First-principles data

When Al-B-Na-Si-O glass (cation ratio Al:B:Na:Si = 53:26:12:9) is calculated with r²SCAN with HSE06's shift (remark: a learned potential made the glass), the theoretical Tauc band gap is 6.173 eV and the refractive index at 633 nm is 1.568. When amorphous Ge34As15Se51 is calculated with r²SCAN+rVV10 (remark: a learned potential made the glass; this method failed its lab check; its conductivities tend to be low), the κ_AF at 300 K is 0.168 W m-1 K-1 and the thermal diffusivity a (T = 300 K) is 0.119 mm²/s.